{"compound": "As2 Cs1 K2 Rb1 Zn1", "space_group": "R3m, #160", "method": "DFT (PBEsol)", "frequency of the lowest Γ-point optical mode (negative values denote imaginary frequencies) [cm-1]": 29.56}
{"compound": "Mo1 N3 Sc1", "space_group": "Ama2, #40", "method": "DFT (PBEsol)", "frequency of the lowest Γ-point optical mode (negative values denote imaginary frequencies) [cm-1]": 100.8}
{"compound": "AlNbO4", "space_group": "F-43m", "method": "MACE-MPA-0 (machine-learned potential)", "frequency of the lowest Γ-point optical mode (negative values denote imaginary frequencies) [cm-1]": 48.82}
{"compound": "Co1 Ni4 Pd1", "space_group": "F4̄3m, #216", "method": "DFT (PBEsol)", "frequency of the lowest Γ-point optical mode (negative values denote imaginary frequencies) [cm-1]": -28.13}